According to HSE06+D3, AlSF (P3m1) has a unit-cell edge length a of 3.606 Å, a unit-cell edge length c of 5.133 Å, a theoretical density of 2.241 g cm⁻³, an average distance from each atom to its closest neighbor of 1.859 Å and a mean Al NN distance of 1.653 Å. At the r2SCAN+D3(BJ) level, LaAlTa$_{2}$O$_{8}$ (Cm) shows a formation energy per atom of -3.27 eV per atom. According to r²SCAN, In substituting for Cu in triclinic CuWO4 (P-1) (1 in 4) (remark: not the ground state) has a M$_{tot}$ per cell of 2 Bohr magnetons and a maximum spin magnetic moment on a single atom of 0.547 Bohr magnetons. According to HSE06, a (010) slab of Sr$_{2}$Sc$_{2}$O$_{5}$ (C2/m) (4.1 Å film) has a calculated band gap of 3.95 eV. At the OFR2 level, Zr substituting for Ti in TiNb2C2 (C2/c) (1 in 6) shows a D(E) averaged from about 0.4 eV below to about 0.4 eV above E$_{F}$ of 0.511 states/eV per atom. At the M06-SX level, GaSI (Pmn2$_{1}$) shows a calculated maximum gap around the Fermi energy of 2.393 eV and a calculated HOMO-LUMO energy gap ΔE$_{HL}$ of 2.393 eV. At the LDA level, a neutral Y$_{\mathrm{Sr}}$ center in SrMg$_{2}$Y (P4/mmm) (32-atom cell, from the pure elements) (remark: doubtful: it includes the strain energy of another functional's geometry) shows an E$_{f}$ of 0.49 eV. According to SevenNet-0 (machine-learned potential), ScNbSi (I4/mmm) has a G$_{VRH}$ of 28.93 GPa, an E$_{VRH}$ of 80.58 GPa, an elastic stiffness c11 of 154.6 GPa, an elastic stiffness c12 of 114.2 GPa, an elastic stiffness c13 of 99.58 GPa and an elastic stiffness c33 of 189.9 GPa. According to WC, a (101) slab of BaMgAu (P4/nmm) (15.9 Å film) has a work function Φ of 3.31 eV. At the N12 level, a neutral Ag-on-Al antisite in La3AgAl3Ge2 (P31m) (27-atom cell) shows a D(E) averaged from about 0.4 eV below to about 0.4 eV above E$_{F}$ of 0.506 states/eV per atom. At the PET-OMat-S (machine-learned potential) level, TaPt (Pmma) (remark: without LO-TO splitting) shows a highest phonon wavenumber at q = 0 (without LO–TO splitting) of 179 cm⁻¹. At the GGA-PBEsol level, a neutral V$_{\mathrm{Si}}$ center (site 8 of 11) in ordered Ge$_{0.0625}$Si$_{0.9375}$ (Pmm2) (32-atom cell) shows a mean outward relaxation of the nearest neighbours around the defect of -0.190 Å and a max. displacement of host atoms of 0.240 Å. At the SevenNet-l3i5 (machine-learned potential) level, a neutral Na$_{\mathrm{Hf}}$ center (site 2 of 2) in NaBiHf$_{2}$O$_{6}$ (R3) (40-atom cell, from the pure elements) shows an E$_{f}$ of 9.83 eV. At the r²SCAN level, a neutral Mg vacancy in MgIn2VO6 (R3) (40-atom cell) shows a mean outward relaxation of the nearest neighbours around the defect of 0.156 Å and a max. displacement of host atoms of 0.194 Å. At the GGA-PBEsol level, a (010) film of MoPt2Si2Ge (about 9 Å thick (on the ordered crystal's own axes)) shows a D(E) averaged from about 0.2 eV below to about 0.2 eV above E$_{F}$ of 0.527 states/eV per atom. At the r²SCAN level, an As$_{\mathrm{Bi}}$ center in Mg$_{2}$InBi (P4/mmm) (1 in 8) shows a substitution energy of -0.29 eV.